[r²SCAN] Zn2BeSe3 in Cc, monoclinic: heat of formation = -0.87 eV atom⁻¹
[r²SCAN] Hf5ZrC6 in C2/m, monoclinic: K_0 = 243 GPa
[r2SCAN+rVV10] Ta(SeO3)F3 in P3: volume = 14.0 Å3/atom
[HSE06] KLa2AuO4 in P-3m1, trigonal: calculated minimum direct energy gap = 4.08 eV, calculated electronic band gap E_g with SOC included = 3.72 eV
[r2SCAN+U] FeTeO3 in Pnma: maximum local magnetic moment = 3.45 Bohr magnetons, net magnetization = 0.00 T, lowest energy among non-FM spin configurations, referenced to FM = -17 meV per magnetic atom
[HSE06+D3] Cs2WS4 in Pnma: calculated minimum direct energy gap = 3.01 eV, calculated electronic band gap E_g with SOC included = 3.01 eV, density = 4.30 g/cc, decomposition energy (negative if stable) = -50 meV/atom
[PBEsol] Mg11Zn4ScS16 in I4/mmm, tetragonal, H at an interstitial site (H_i): binding energy of a single interstitial H atom = -0.79 eV, volume change on inserting one H atom = 8.1 Å³, change in total cell magnetisation on addition of one hydrogen atom = 0.00 Bohr magnetons
[r²SCAN] Ag4Mg8ZnAl3Te16 in Pm: K_0 = 41 GPa
[r²SCAN] Pt6CuGe in Fm-3m, cubic: net magnetic moment μ = 0.00 μB/atom
[r2SCAN+rVV10] VO(NO3)3 in P21/c: K_0 = 14 GPa
[r²SCAN] CoNi3Si6P2 in R-3m, rhombohedral: density = 4.96 g/cc, decomposition energy (negative if stable) = 152 meV/atom, crystal binding energy relative to isolated atoms = 4.72 eV atom⁻¹, DOS at the Fermi level = 0.31 per eV per atom
[r2SCAN+rVV10] CdSc2SeS3 in R-3m, rhombohedral: heat of formation = -1.77 eV atom⁻¹
[r²SCAN] Hf2TiO6 in C2/m, monoclinic: density = 7.04 g/cc, decomposition energy (negative if stable) = 40 meV/atom, crystal binding energy relative to isolated atoms = 7.43 eV atom⁻¹
[r2SCAN+rVV10] KGaGe in P4/nmm, tetragonal: K_0 = 29 GPa
[r²SCAN] AgMg4GaS6 in P3, trigonal: K_0 = 61 GPa
[r2SCAN+rVV10] Pd4InAl in Pmn21, orthorhombic: heat of formation = -0.67 eV atom⁻¹
[HSE06] PtSO4 in Im-3m: calculated band gap = 2.41 eV
[r²SCAN] Co8IrPt23 in P4/mmm, tetragonal: volume = 14.3 Å3/atom
[HSE06] TiO2 in Pbca, orthorhombic: calculated band gap = 3.72 eV; vs observed: TiO2 (TiO2(B)): band gap 3.0 eV (n-type)
[r²SCAN] Th2CoGe2(20-1) surface in C2/m, monoclinic: work function φ = 3.00 eV
[PBEsol] Zr2O3(100) surface in P-4m2, tetragonal: surface formation energy = 1.80 J m⁻²
[r²SCAN] CaTi8O6(001) surface in P2/m, monoclinic: surface formation energy = 1.02 J m⁻²
[r2SCAN+rVV10] LiGdHg30Se8S24 in Cm: volume = 26.4 Å3/atom
[r²SCAN] Fe2PtAl2 in I4/mmm (remark: the magnetic order is undecided): maximum local magnetic moment = 2.52 Bohr magnetons, net magnetization = 0.83 T, Fermi-level spin polarization magnitude = 38 %, lowest energy among non-FM spin configurations, referenced to FM = 1.6 meV per magnetic atom
[r2SCAN+rVV10] GaAlAs2O8 in P-1, triclinic: volume = 9.2 Å3/atom
[r²SCAN] FeB(111) surface in Cmcm, orthorhombic: E_ads(F) from r2SCAN = -0.80 eV
[r²SCAN] MgZn7Sc4Ti8Ta4O40(100) surface in P2, monoclinic: surface formation energy = 0.98 J m⁻²
[r2SCANh] In4Se5S in C2/m, monoclinic: heat of formation = -0.65 eV atom⁻¹
[r²SCAN] ScNi14Si in P4/mmm, tetragonal: volume = 11.0 Å3/atom
[derived from HSE06, and from the study of doping limits (r2SCAN, against HSE06's band edges)] AgMgZnAlO4 in Pc, monoclinic: doping-limit window width = 1.12 eV
[r²SCAN] ScHf(10-13) surface in P-6m2, hexagonal: surface formation energy = 1.71 J m⁻²
[an optimally tuned hybrid (PBE-based, with a spin-orbit correction)] Ca6HfO8 in Fm-3m, cubic: excess of the minimum direct energy gap over E_g as predicted by the optimally tuned hybrid = 0.00 eV